Simulation summary

| Crystal | Symmetry | Case | experiment | Method | Remark | Result |
|---|---|---|---|---|---|---|
| Ru<sub>4</sub>RhHf<sub>5</sub> | #123 | -1% biaxial strain in the (001) plane | - | DFT-r2SCAN | doubtful | near-Fermi-level density of states (DOS, window half-width ≈ 0.2 eV) 0.336 states/eV per atom; strain energy E<sub>s</sub> 4.901 meV/atom |
| SnCo<sub>2</sub>Ni<sub>5</sub> | #139 | - | - | DFT-r2SCAN | - | near-Fermi-level density of states (DOS, window half-width ≈ 0.2 eV) 0.787 states/eV per atom; spin polarization ratio near the Fermi energy -56.30 %; largest atomic spin magnetic moment 2.021 Bohr magnetons |
| Ni<sub>3</sub>IrGe<sub>2</sub>Si<sub>2</sub> | #6 | +2.4% uniaxial strain along [001] | - | r²SCAN+rVV10 | - | near-Fermi-level density of states (DOS, window half-width ≈ 0.2 eV) 0.275 states/eV per atom |
| BaSrMgGa2Bi4 | Cm | - | - | DFT-PBEsol | doubtful | near-Fermi-level density of states (DOS, window half-width ≈ 0.2 eV) 0.239 states/eV per atom |
| Mn2FeGaN | P4/mmm | - | - | rMS-RPBEl | - | near-Fermi-level density of states (DOS, window half-width ≈ 0.2 eV) 0.695 states/eV per atom; spin polarization ratio near the Fermi energy -59.88 %; largest atomic spin magnetic moment 3.121 Bohr magnetons |
| Al<sub>3</sub>CuAg<sub>4</sub> | #10 | - | - | DFT-PBEsol | - | near-Fermi-level density of states (DOS, window half-width ≈ 0.2 eV) 0.252 states/eV per atom |
| Au2CdPbS3Te | Cm | on the lattice of Ag2CdPbS3Te | - | DFT-r2SCAN | doubtful: a control may not isolate what it is meant to, or may not be quite as described | near-Fermi-level density of states (DOS, window half-width ≈ 0.2 eV) 0.374 states/eV per atom; G<sub>Hill</sub> 3.77 GPa; Young's modulus E in the Hill approximation 10.89 GPa |
| PbBaNCl | #25 | at 3 GPa | - | DFT-HSE06 | - | near-Fermi-level density of states (DOS, window half-width ≈ 0.2 eV) 0.175 states/eV per atom; mean Fermi speed 3.621 10⁵ m/s |
| AlPd<sub>2</sub>Y | #194 | -1% biaxial strain in the (0001) plane | - | r²SCAN-L | - | near-Fermi-level density of states (DOS, window half-width ≈ 0.2 eV) 0.573 states/eV per atom; strain energy E<sub>s</sub> 2.348 meV/atom; avg. in-plane stress (+ = tension) -1.849 GPa |
| CrIr7 | Fm-3m | +3% biaxial strain in the (111) plane | - | DFT (LDA) | - | near-Fermi-level density of states (DOS, window half-width ≈ 0.2 eV) 0.941 states/eV per atom; spin polarization ratio near the Fermi energy 11.47 %; largest atomic spin magnetic moment 1.594 Bohr magnetons; volumetric magnetocrystalline anisotropy K<sub>mc</sub> (positive for easy axis, negative for easy plane) 0.239 MJ/m³; element-resolved orbital moment for the most magnetic element 0.070 Bohr magnetons; strain energy E<sub>s</sub> 59.05 meV/atom |
| Pt<sub>2</sub>NbSe<sub>6</sub> | #12 | - | - | rev-vdW-DF2 | - | near-Fermi-level density of states (DOS, window half-width ≈ 0.2 eV) 0.612 states/eV per atom |
| Ni<sub>3</sub>Co | #187 | +1% biaxial strain in the (0001) plane | unstrained Ni3Co (Fm-3m): ordered moment = 1.9 μB (for Co, neutron diffraction) | r²SCAN+rVV10 | - | near-Fermi-level density of states (DOS, window half-width ≈ 0.2 eV) 1.184 states/eV per atom; mean Fermi speed 2.958 10⁵ m/s; spin polarization ratio near the Fermi energy -76.20 %; largest atomic spin magnetic moment 1.996 Bohr magnetons; strain energy E<sub>s</sub> 3.289 meV/atom; avg. in-plane stress (+ = tension) 4.688 GPa |
| Au<sub>2</sub>Ag<sub>2</sub>Pt | #8 | on the lattice of PtCd2Ag2 | - | DFT-PBEsol | - | near-Fermi-level density of states (DOS, window half-width ≈ 0.2 eV) 0.324 states/eV per atom |
| Ni<sub>3</sub>VSe<sub>4</sub> | #111 | +2% biaxial strain in the (001) plane | - | HSEsol | - | near-Fermi-level density of states (DOS, window half-width ≈ 0.2 eV) 0.729 states/eV per atom; strain energy E<sub>s</sub> 3.936 meV/atom; avg. in-plane stress (+ = tension) 1.567 GPa |
| Pd<sub>2</sub>S<sub>3</sub> | #148 | - | - | DFT (LDA) | - | near-Fermi-level density of states (DOS, window half-width ≈ 0.2 eV) 0.409 states/eV per atom |
| Cu<sub>3</sub>W | #225 | -3.6% biaxial strain in the (001) plane | - | DFT-HSE06 | doubtful: the average over energy may be far from the value at the Fermi level itself, and can even change the other way | near-Fermi-level density of states (DOS, window half-width ≈ 0.2 eV) 0.404 states/eV per atom |